## BaIn6Mg2Sr (#21)
DFT-PBEsol results
longitudinal speed of sound in a polycrystal: 3.660 km/s
transverse speed of sound in a polycrystal: 2.161 km/s
elastic Debye temperature: 235.1 K

## Al8Co4NiPtRu2 (#139)
DFT-r2SCAN results
longitudinal speed of sound in a polycrystal: 6.757 km/s
transverse speed of sound in a polycrystal: 3.826 km/s
elastic Debye temperature: 548.7 K